formula, case, method, remark, result
"CF4 adsorbed on Si(100)-(2×1), with one H on each dimer atom", "coverage 0.85 per nm², intact", HSE06-D3//r2SCAN+rVV10, not checked against measurements, adsorption energy (negative if bound) -0.14 eV
HfAl2O5 glass, "reaction Al-O + HF → Al-F + H-O of one molecule with one Al-O bond, at one 1.8 Å bond picked for a low transition state, with the attacked Al bonded to 4 O, and the leaving O to 3 Al at angles of 120° and 131° to the bond, before the molecule comes", r2SCAN+rVV10, a learned potential made the glass, Bader charge of the attacked Al 2.50 e; Bader charge of the leaving O -1.67 e
aqueous-phase reaction between SiF(OSiH3)3 and NH3 forming HF and Si(NH2)(OSiH3)3, "pure water as a continuum only, non-dissociated solutes at 1 mol/L", DLPNO-CCSD(T)/CBS//B3LYP-D4 plus ωB97M-V/SMD solvation, checked against only a few measurements; the continuum hydrates HF too weakly, Gibbs energy of reaction at 25 °C 79.2 kJ/mol
OH-covered amorphous SiO2 (4.1 nm⁻²), "etch step (*O)SiF3 + H2O(g) → *OH + SiF3(OH)(g) (H2O breaking the last Si-O back bond; once the site has reacted with 2 HF), initial bond lengths at one Si site: Si–F 1.56, 1.57, 1.57 Å, Si–O 1.60 Å, cell area 1.45 nm²", rev-vdW-DF2//r2SCAN+rVV10, "r2SCAN+rVV10 missed its lab check on barriers; one patch of a glass that a learned potential made; one site of one small amorphous model; the surface is metastable, as it has a lower form", activation barrier (from the adsorbed state) 1.05 eV; transition-state energy (relative to the separated reactants) 0.57 eV; reverse barrier (from the adsorbed products) 0.94 eV